Within RPBE on r²SCAN geometries, Ag diffusion via vacancies in pentatitanium trisilicide (Ti5Si3) [P63/mcm, #193] (replacing titanium, with a titanium-site vacancy as its partner) (remark: not checked against measurements) is found to have a binding energy of the solute–vacancy pair (positive values mean binding) of 0.22 eV.